First-principles data

According to r2SCAN meta-GGA, a LaRuAsO(100) slab (P4/nmm) (6.1 Å slab) has an average nearest-neighbor distance of 2.338 Å, a geometric slab thickness excluding atomic radii of 4.173 Å and a min. internuclear distance of 2.285 Å. At the r2SCAN meta-GGA level, an AgCuIn₂Se₄(100) slab (I4̄2m) (8.9 Å slab) shows an average nearest-neighbor distance of 2.461 Å, a geometric slab thickness excluding atomic radii of 9.453 Å and a min. internuclear distance of 2.349 Å. According to r2SCAN meta-GGA, a ScZrSnC(112̄0) slab (P6̄m2) (5.0 Å slab) has an average nearest-neighbor distance of 2.392 Å, a geometric slab thickness excluding atomic radii of 3.199 Å and a min. internuclear distance of 2.122 Å. According to r2SCAN meta-GGA, a Hg₅Se₃Te₂(100) slab (Imm2) (8.9 Å slab) has an average nearest-neighbor distance of 2.642 Å, a geometric slab thickness excluding atomic radii of 7.599 Å and a min. internuclear distance of 2.590 Å. According to r2SCAN meta-GGA, a TiPd₂In(112̄0) slab (P6₃/mmc) (8.7 Å slab) has an average nearest-neighbor distance of 2.598 Å, a geometric slab thickness excluding atomic radii of 6.725 Å and a min. internuclear distance of 2.530 Å. According to r2SCAN meta-GGA, a TaIr(001) slab (I4₁/amd) (10.4 Å slab) has an average nearest-neighbor distance of 2.734 Å, a geometric slab thickness excluding atomic radii of 8.650 Å and a min. internuclear distance of 2.692 Å. According to DFT (PBEsol), an Au₃GeSb(010) slab (P1̄) (6.2 Å slab) has an average nearest-neighbor distance of 2.571 Å, a geometric slab thickness excluding atomic radii of 4.275 Å and a min. internuclear distance of 2.484 Å. At the HSE06 hybrid DFT level, a Pb₅SSe₂Te₂(010) slab (Immm) (9.3 Å slab) shows an average nearest-neighbor distance of 3.020 Å, a geometric slab thickness excluding atomic radii of 6.480 Å and a min. internuclear distance of 2.840 Å. According to r2SCAN meta-GGA, a BaLaAl₂Ge₂(112̄0) slab (P3̄m1) (8.6 Å slab) has an average nearest-neighbor distance of 2.805 Å, a geometric slab thickness excluding atomic radii of 7.208 Å and a min. internuclear distance of 2.463 Å. At the r2SCAN meta-GGA level, a Ru₅Pt(112̄0) slab (P6̄m2) (5.4 Å slab) shows an average nearest-neighbor distance of 2.516 Å, a geometric slab thickness excluding atomic radii of 4.042 Å and a min. internuclear distance of 2.454 Å. At the r2SCAN meta-GGA level, the (11-20) surface of ScZrN2 (R-3m) (11.2 Å film) shows an average nearest-neighbor distance of 2.183 Å, a geometric slab thickness excluding atomic radii of 9.406 Å and a min. internuclear distance of 2.122 Å. According to r2SCAN meta-GGA, a Ti₃Ru₄Zn(112̄0) slab (R3̄m) (6.4 Å slab) has an average nearest-neighbor distance of 2.548 Å, a geometric slab thickness excluding atomic radii of 4.534 Å and a min. internuclear distance of 2.479 Å.